| compound | symmetry | system | theory | remark | substitution energy E_sub [eV] |
|---|---|---|---|---|---|
| intermetallic BaZnGa | P63/mmc, no. 194 | point defect Sr_Ba, substitution level 1/8 | r²SCAN | - | 0.0 |
| sodium chromium chloride Na3CrCl6 | P-31c, no. 163 | point defect Se_Cl, substitution level 1/24 | PBEsol | - | 2.6 |
| Y2IrSi2 | C2/m | Ge substituting for Si (next to 1 Ir, 1 Si and 7 Y), 1 in 12 | PET-OMat-S (machine-learned potential) | - | 0.0 |
| intermetallic Ti4Ru5Ga | P4/mmm, no. 123 | point defect Si_Ga, substitution level 1/4 | PBEsol | - | -0.7 |
| Ba2FeNbO6 (barium iron niobate) | Fm-3m, no. 225 | point defect N_O, substitution level 1/24 | r2SCAN+rVV10 | not the ground state | 4.7 |
| Mg2ZnO3 | P42/mmc | Al substituting for Zn, 1 in 8 | PET-OMat-S (machine-learned potential) | - | -3.1 |
| yttrium scandium telluride Y2ScTe2 | P4/mbm, no. 127 | point defect Ti_Y, substitution level 1/12 | PET-MAD-S 1.6 (machine-learned potential) | - | 1.8 |
| Sr2GeO4 | P21/c | Rb substituting for Sr (8-fold site), 1 in 8 | HSE06 | - | 5.3 |
| calcium chromium hafnium oxide CaCr2HfO6 | R3, no. 146 | point defect Sn_Cr (site 1 of 2), substitution level 1/8 | PBEsol | - | 2.6 |
| intermetallic Ir3Co | P-6m2, no. 187 | point defect Ru_Co, substitution level 1/9 | PBEsol | - | 0.0 |
| M-YTaO4 | C2/c | Cr substituting for Y, 1 in 4 | r²SCAN | doubtful: it includes the strain energy of another functional's geometry | 6.1 |
| scandium zirconium nitride Sc2Zr3N4 | P-3m1, no. 164 | point defect In_Sc, substitution level 1/8 | HSE06 | - | 5.8 |
| Ni2Ag2In5Bi | P3m1 | Pb substituting for In (6-fold site), 1 in 15 | r2SCAN+SOC | - | 0.5 |
| lanthanum iridium oxide La5Ir2O12 | C2/m, no. 12 | point defect Sn_Ir, substitution level 1/4 | r2SCAN+rVV10 | doubtful: it includes the strain energy of another functional's geometry | -2.9 |
| lithium platinum silicide Li4Pt3Si | R32, no. 155 | point defect Bi_Si, substitution level 1/4 | LAK | doubtful: it includes the strain energy of another functional's geometry | 2.9 |
| In2Se | C2/m | Tl substituting for In (next to 4 In and 2 Se), 1 in 16 | PBEsol | - | 0.0 |
| shandite-type Ni3In2Se2 | - | point defect Pt_Ni, substitution level 1/12 | r2SCAN+rVV10 | - | -0.2 |
| L12 VIr3 | - | point defect Ti_V, substitution level 1/8 | OFR2 | doubtful: it includes the strain energy of another functional's geometry | -1.1 |
| γ-indium monoselenide | R3m, no. 160 | point defect Ir_In (site 2 of 2), substitution level 1/14 | PET-OMat-S (machine-learned potential) | doubtful: it includes the strain energy of another functional's geometry | 2.7 |
| intermetallic Mg3Au2Zn4 | C2/m, no. 12 | point defect Cd_Zn (next to 2 Au, 6 Mg and 2 Zn), substitution level 1/16 | r2SCAN+SOC | doubtful: it includes the strain energy of another functional's geometry | 0.3 |
| cobalt nickel arsenide CoNiAs | F-43m, no. 216 | point defect Mn_Co, substitution level 1/8 | PBEsol | - | 0.2 |
| K2Al2O3F2 | C2/m, no. 12 | point defect S_O (4-fold site), substitution level 1/12 | r2SCAN+D4 | doubtful: it includes the strain energy of another functional's geometry | 3.3 |
| RbKPdBr4 | Pmmm | I substituting for Br, 1 in 16 | r2SCAN+SOC | - | 0.5 |
| scandium silver selenide ScAgSe2 | R3m, no. 160 | point defect As_Se (6-fold site), substitution level 1/14 | BEEF-vdW | doubtful: it includes the strain energy of another functional's geometry | 1.7 |